cubic TaN(100)/BeSiN2(010); r2SCAN+rVV10 (remark: this method failed a lab check: work of separation); work of separation 2.43 J/m²
P63/mmc TaS2(0001) on I4/mcm TiSb2(101); r2SCAN+rVV10; work of separation 0.939 J/m²; shortest distance across 2.50 Å; contact potential 1.84 eV
Ba3P2O8(0001)/Ba3As2O8(0001); r2SCAN+rVV10; work of separation 1.24 J/m²; shortest distance across 2.82 Å; interface dipole -0.0707 eV
TiAl(101)/hexagonal La(0001); r2SCAN+rVV10; work of separation 2.42 J/m²; shortest distance across 2.97 Å; contact potential 1.09 eV
NaCl(100)/PbS(100); r2SCAN+rVV10; work of separation 0.276 J/m²; shortest distance across 3.03 Å; interface dipole -0.267 eV
ZnO(10-10)/ZnPdF6(01-12); r2SCAN+rVV10; work of separation 0.734 J/m²; shortest distance across 2.01 Å; interface dipole -1.54 eV
Cmcm TiSi2(010) on F-43m TiCoSb(110); r2SCAN+rVV10 (remark: this method failed a lab check: work of separation); work of separation 2.86 J/m²
GaAs(110)/La2Hf2O7(110); r2SCAN+rVV10; work of separation 0.807 J/m²; shortest distance across 1.92 Å; interface dipole 1.77 eV
YCu5(10-10)/ZnSb(001); r2SCAN+rVV10 (remark: this method failed a lab check: work of separation); work of separation 1.72 J/m²
PdCoO2(0001)/SnO2(101); r2SCAN+rVV10 (remark: this method failed a lab check: work of separation); work of separation 3.23 J/m²
Bi4Ge3O12(100)/4H SiC(11-20); r2SCAN+rVV10; work of separation 2.43 J/m²; shortest distance across 1.62 Å; interface dipole 0.0330 eV
BaO(100)/Sb2S3(100); r2SCAN+rVV10; work of separation 0.344 J/m²; shortest distance across 3.38 Å; interface dipole -0.963 eV
NiGe(001)/cubic ZnS(100); r2SCAN+rVV10 (remark: this method failed a lab check: work of separation); work of separation 1.08 J/m²
Cs2PtCl6(110)/CaPtO3(110); r2SCAN+rVV10; work of separation 0.987 J/m²; shortest distance across 2.07 Å; interface dipole -0.498 eV
P63/mmc BN(0001) on R-3m Bi2Te2Se(0001); r2SCAN+rVV10; work of separation 0.284 J/m²; shortest distance across 3.68 Å; interface dipole -0.235 eV
LaOF(101)/trigonal La2O3(0001); r2SCAN+rVV10; work of separation 1.61 J/m²; shortest distance across 2.36 Å; interface dipole 0.504 eV